compound  space group  functional  result
K2V8O21  C2/m  r²SCAN  formation energy from the elements -2.51 eV/atom
Zn3Rh4Zr2  C2/m  r²SCAN  density of states at the Fermi level 0.42 per eV per atom
Hf2ZnNaF11  C2/m  r²SCAN  E_coh (SOC) 5.28 eV/atom
GaAlCl4  Pnna  r2SCAN+rVV10  V/N 26.2 Å3/atom
Cu2Ni4La3  C2/m  r²SCAN  optical absorption per unit volume of a small spherical particle in water between 400 and 700 nm 14 μm²/μm³; optical absorption per unit volume of a small spherical particle in water between 700 and 1350 nm 4.5 μm²/μm³
Ba5In2Sb  I4/mcm  r²SCAN  5p orbital population per Ba atom (occupied states) 6.0; band center ε_5p − E_F of occupied Ba states -14.45 eV; 5s orbital population per In atom (occupied states) 1.5; band center ε_5s − E_F of occupied In states -5.03 eV; 5p orbital population per In atom (occupied states) 3.2; band center ε_5p − E_F of occupied In states -0.98 eV
SnPb2Cs3Cl9  P-3m1  r2SCAN+rVV10  V/N 35.0 Å3/atom
GaAu6Cr  Fmmm  r²SCAN  size of the Ga NMR quadrupolar coupling C_Q 7.57 MHz; frequency of the uppermost Ga NQR line 4.36 MHz
NbP2NCl12  C2/c  r2SCAN+rVV10  4d orbital population per Nb atom (occupied states) 3.0; occupied Nb 4d band center relative to the valence band maximum -2.71 eV; 3p orbital population per P atom (occupied states) 1.5; occupied P 3p band center relative to the valence band maximum -6.30 eV; 2p orbital population per N atom (occupied states) 4.4; occupied N 2p band center relative to the valence band maximum -3.72 eV
Ni2Ca2GeSi  P4mm  r²SCAN  density of states at the Fermi level 0.67 per eV per atom
Ru4VNb5  C2/m  r²SCAN  max. atomic-sphere spin moment m_s 1.29 μ_B
Au4NiSc5  P4/mmm  r²SCAN  Fermi-level DOS projected onto Sc 3d orbitals (per eV per Sc atom) 0.69; Fermi-level DOS projected onto Ni 3d orbitals (per eV per Ni atom) 0.48; Fermi-level DOS projected onto Au 5d orbitals (per eV per Au atom) 0.088
Al8YBa3  R3m  r²SCAN  average atomic basin volume of barium from Bader analysis 25.7 Å³; average atomic basin volume of yttrium from Bader analysis 19.0 Å³; average atomic basin volume of aluminum from Bader analysis 24.1 Å³
Al5Pt3Sr2  Cmc2_1  r²SCAN  5d orbital population per Pt atom (occupied states) 9.1; band center ε_5d − E_F of occupied Pt states -3.74 eV; 3p orbital population per Al atom (occupied states) 2.2; band center ε_3p − E_F of occupied Al states -3.05 eV
BiSnAs2  R3m  r2SCAN+rVV10  average interband ε₂ between 800 and 2500 nm 27
AuAgPt2  R-3m  r²SCAN  width of the hyperbolic region 0.00 eV; average interband ε₂ between 800 and 2500 nm 32